Simulation summary

Within RPBE//rev-vdW-DF2, the reaction Ir(CH2CHCHCH2)(Cp)* → Ir(Cp)* + CH2CHCHCH2* on Ir(111) precovered with 5.6 NH per nm² (surface cell area 1.61 nm²) (remark: the layer has a lower arrangement that the search missed; counts from the reactant's rearranged layer; the top may be too high, as its layer is in a higher form than the reactant's; the search may have missed a lower arrangement of the layer; DFT didn't follow the whole path; it binds differently on the clean surface; the clean surface's value is doubtful) is found to have a transition-state energy relative to that on the clean surface, both referenced to the gas phase of 1.62 eV.
Within RPBE//rev-vdW-DF2, the dissociation of adsorbed CH3CH2I into adsorbed CH3CHI and H on Mo(110) with 2.3 preadsorbed Cp ligands per nm² (surface cell area 1.75 nm²) (remark: the clean surface's value is doubtful; only an estimate, as no saddle converged; a reactant or product has no intact minimum; the clean surface's cell may differ in width; further bonds break past the saddle) is found to have a transition-state energy relative to that on the clean surface, both referenced to the gas phase of 0.55 eV.
the reaction Rh(CH2CHCH2)(CO)2* → Rh(CO)2* + CH2CHCH2* on Rh(211) precovered with 7.5 O per nm² (1.07 nm² cell) was studied in r2SCAN+rVV10//rev-vdW-DF2 (remark: the same calculation in rev-vdW-DF2 missed its lab check on clean surfaces' barriers; the layer rearranges into a higher form than its reference, and a lower one may exist; the slab's lower magnetic state isn't used; it binds differently on the clean surface; the clean surface's value is doubtful), where its transition-state energy relative to that on the clean surface, both referenced to the gas phase equals 2.23 eV.
the decomposition of H2O* into OH* and H* over Ru(0001) with MeCp preadsorbed at 1.9 × 10¹⁴ cm⁻² (surface cell area 1.59 nm²) was studied in RPBE//rev-vdW-DF2 (remark: the clean surface's cell may differ in width), where its transition-state energy relative to that on the clean surface, both referenced to the gas phase equals -0.01 eV.